Within transition-state theory on HSE06-D3(BJ)//r2SCAN+rVV10, the reaction O-H* + O-Fe(iPr-amd)* → (O)2Fe* + HiPr-amd (later ligand exchange; following O-H* + Fe(iPr-amd)2 → O-Fe(iPr-amd)* + HiPr-amd; the grafted Fe is bonded to one O of the surface; iPr-amd = N,N'-diisopropylacetamidinato) on amorphous SiO2 surface with an OH density of 4.1 nm⁻² (1.45 nm² surface cell) (remark: r2SCAN+rVV10 missed its lab check on barriers; a lower path may exist; may be largely strain; one patch of a glass that a learned potential made; the products lie above the transition state) is found to have a log₁₀ of the first-order rate constant for barrier crossing at 100 °C, in s⁻¹ of 11.7, a log₁₀ of the first-order rate constant for barrier crossing at 200 °C, in s⁻¹ of 11.9, a log₁₀ of the first-order rate constant for barrier crossing at 300 °C, in s⁻¹ of 12.0 and a log₁₀ of the first-order rate constant for barrier crossing at 400 °C, in s⁻¹ of 12.1. The reaction Br* + H* → HBr(g) (recombinative desorption) at neighbouring atoms of two dimers in one row (Ge-Br and Sn-H) on otherwise H-covered Ge(001)-2×1 (2.56 nm² cell) was studied in transition-state theory on rev-vdW-DF2//r2SCAN+rVV10 (remark: r2SCAN+rVV10 missed its lab check on barriers; the products lie above the transition state; the saddle may be that of another motion), where its log₁₀ of the first-order rate constant for barrier crossing at 300 °C, in s⁻¹ equals 1.9, its log₁₀ of the first-order rate constant for barrier crossing at 400 °C, in s⁻¹ equals 3.8 and its log₁₀ of the first-order rate constant for barrier crossing at 500 °C, in s⁻¹ equals 5.1. The reaction Ni(CO)4 → Ni(CO)3* + CO (neutral ligand's displacement) on hydroxylated m-HfO2(-111), OH_t = 2.3 nm⁻² and OH_br = 2.3 nm⁻² (t = terminal, br = bridging) (1.31 nm² surface cell) was studied in transition-state theory on HSE06-D3(BJ)//r2SCAN+rVV10 (remark: not checked against measurements), where its log₁₀ of the first-order rate constant for reaction from the adsorbed state, in s⁻¹, at 300 °C equals 3.7 and its log₁₀ of the first-order rate constant for reaction from the adsorbed state, in s⁻¹, at 400 °C equals 5.1. The reaction O-H* + (O)2AlMe* → (O)3Al* + CH4 (later ligand exchange; following O-H* + AlMe3 → O-AlMe2* + CH4 and then O-H* + O-AlMe2* → (O)2AlMe* + CH4; the grafted Al is bonded to two O and one OH of the surface) on (0001)-oriented α-Al2O3 with a hydroxylated surface, 15.3 bridge-bonded OH per nm² (1.37 nm² surface cell) was studied in transition-state theory on ωB97M-V//r2SCAN+rVV10 (remark: r2SCAN+rVV10 missed its lab check on barriers), where its log₁₀ of the first-order rate constant for barrier crossing at 100 °C, in s⁻¹ equals -2.2, its log₁₀ of the first-order rate constant for barrier crossing at 200 °C, in s⁻¹ equals 1.0, its log₁₀ of the first-order rate constant for barrier crossing at 300 °C, in s⁻¹ equals 3.1 and its log₁₀ of the first-order rate constant for barrier crossing at 400 °C, in s⁻¹ equals 4.6. The reaction OH* + H* → O* + H2(g) (elimination from an adsorbed fragment; the group's H leaves with the other site's H) at two neighbouring top atoms (In-OH and In-H) on otherwise hydrogen-covered InN(0001) surface (0.75 ML H coverage, 1.30 nm² surface cell) was studied in transition-state theory on ωB97M-V//r2SCAN+rVV10 (remark: not checked against measurements; the surface rearranged as it relaxed), where its log₁₀ of the first-order rate constant for barrier crossing at 400 °C, in s⁻¹ equals 1.1, its log₁₀ of the first-order rate constant for barrier crossing at 550 °C, in s⁻¹ equals 3.2 and its log₁₀ of the first-order rate constant for barrier crossing at 700 °C, in s⁻¹ equals 4.6. The reaction O-Zr(NMe2)3* + H2O → O-Zr(NMe2)2(OH)* + HNMe2 (co-reactant's ligand exchange; following O-H* + Zr(NMe2)4 → O-Zr(NMe2)3* + HNMe2; the grafted Zr is bonded to two O and one OH of the surface) on amorphous Ta2O5 surface with an OH density of 4.7 nm⁻² (1.27 nm² surface cell) was studied in transition-state theory on ωB97M-V//r2SCAN+rVV10 (remark: r2SCAN+rVV10 missed its lab check on barriers; a higher saddle may lie on the way; one patch of a glass that a learned potential made; the reference surface relaxed to a lower form; the starting fragment isn't quite the equation's), where its log₁₀ of the first-order rate constant for reaction from the adsorbed state, in s⁻¹, at 300 °C equals 4.9 and its log₁₀ of the first-order rate constant for reaction from the adsorbed state, in s⁻¹, at 400 °C equals 6.0. The reaction Sb(CH3)3(g) → Sb(CH3)2* + CH3* (dissociative adsorption; the two halves go to facing atoms of two dimer rows) at whichever two nearby dimer atoms give the lowest path (bare Ge and bare Ge) on clean Ge(001)-(2×1) surface (2.56 nm² surface cell) was studied in transition-state theory on r2SCAN+rVV10 (remark: this method missed its lab check on barriers), where its log₁₀ of the first-order rate constant for reaction from the adsorbed state, in s⁻¹, at 300 °C equals 2.4, its log₁₀ of the first-order rate constant for reaction from the adsorbed state, in s⁻¹, at 400 °C equals 3.9 and its log₁₀ of the first-order rate constant for reaction from the adsorbed state, in s⁻¹, at 500 °C equals 4.9. Within transition-state theory on r2SCAN+rVV10, the reaction N-H* + ZrCp(NMe2)3 → N-Zr(NMe2)3* + CpH (first ligand exchange) on β-Si3N4(0001) slab with 6.0 NH2 and 6.0 NH surface sites per nm² (1.50 nm² supercell) (remark: this method missed its lab check on barriers; a higher saddle may lie on the way) is found to have a log10 of the first-order rate constant in s⁻¹ for barrier crossing from the adsorbed state at 100 °C of -12.3, a log10 of the first-order rate constant in s⁻¹ for barrier crossing from the adsorbed state at 200 °C of -6.9, a log10 of the first-order rate constant in s⁻¹ for barrier crossing from the adsorbed state at 300 °C of -3.5 and a log10 of the first-order rate constant in s⁻¹ for barrier crossing from the adsorbed state at 400 °C of -1.0. The reaction Ti(NMe2)4 → Ti(NMe2)3* + NMe2* (dissociative adsorption) on clean AlN(10-10) (0.93 nm² surface cell) was studied in transition-state theory on HSE06-D3(BJ)//r2SCAN+rVV10 (remark: r2SCAN+rVV10 missed its lab check on barriers; a lower path may exist; crowded by its periodic images), where its log₁₀ of the first-order rate constant for reaction from the adsorbed state, in s⁻¹, at 100 °C equals -2.2, its log₁₀ of the first-order rate constant for reaction from the adsorbed state, in s⁻¹, at 200 °C equals 1.0, its log₁₀ of the first-order rate constant for reaction from the adsorbed state, in s⁻¹, at 300 °C equals 3.0 and its log₁₀ of the first-order rate constant for reaction from the adsorbed state, in s⁻¹, at 400 °C equals 4.4. The reaction F* + H* → HF(g) (recombinative desorption) at two neighbouring top atoms (Ge-F and Ge-H) on Si(111) surface with all other surface sites capped by H (1.15 nm² surface cell) was studied in transition-state theory on RPBE//r2SCAN+rVV10 (remark: r2SCAN+rVV10 missed its lab check on barriers; a state with two lone dangling bonds may have a lower, spin-polarized form; the products lie above the transition state), where its log₁₀ of the first-order rate constant for barrier crossing at 400 °C, in s⁻¹ equals 0.9, its log₁₀ of the first-order rate constant for barrier crossing at 600 °C, in s⁻¹ equals 3.7, its log₁₀ of the first-order rate constant for barrier crossing at 800 °C, in s⁻¹ equals 5.5 and its log₁₀ of the first-order rate constant for barrier crossing at 1000 °C, in s⁻¹ equals 6.7. The reaction SiHCl2* → SiCl2* + H* (decomposition of an adsorbed fragment; the group's H moves to a surface Si atom that is three or more bonds from its site, and its Si atom bonds to a surface Si atom that is bonded to its site) at neighbouring atoms of two dimers in one row (Si-SiHCl2 and Si-H) on otherwise uncovered silicon (001) surface with 2×1 periodicity (2.36 nm² surface cell) was studied in transition-state theory on r2SCAN+rVV10 (remark: this method missed its lab check on barriers; a lower path may exist; the reference surface isn't in its lowest form; the reference surface relaxed to a lower form), where its log₁₀ of the first-order rate constant for barrier crossing at 400 °C, in s⁻¹ equals 5.2, its log₁₀ of the first-order rate constant for barrier crossing at 600 °C, in s⁻¹ equals 7.0, its log₁₀ of the first-order rate constant for barrier crossing at 800 °C, in s⁻¹ equals 8.2 and its log₁₀ of the first-order rate constant for barrier crossing at 1000 °C, in s⁻¹ equals 9.0. The etch step *NbO + *F → NbOF(g) (the Nb is an adatom, and takes F from the terrace) on F-covered Nb(110) (0.8 F atoms per nm² on the terrace) (1.23 nm² surface cell) was studied in transition-state theory on r2SCAN+rVV10 (remark: not checked against measurements; a higher saddle may lie on the way; the products lie above the transition state), where its log10 of the barrier-crossing rate constant in s⁻¹ at 25 °C equals 6.6, its log10 of the barrier-crossing rate constant in s⁻¹ at 250 °C equals 9.2 and its log10 of the barrier-crossing rate constant in s⁻¹ at 600 °C equals 10.7.